Simulation summary

Q: What does rev-vdW-DF2 give for Mo(NH3)P(PF3)3* → Mo(NH3)P(PF3)2* + PF3* on the Mo/N-terminated β-Mo2N(001) surface?
A: The Mo-P distance in the transition state (breaking bond) is 3.17 Å, the magnitude of the transition state's imaginary frequency (rigid slab) is 97 cm-1, the net Bader charge on the adsorbate in the transition state is -0.98 e and the zero-point correction to the forward barrier is -0.05 eV.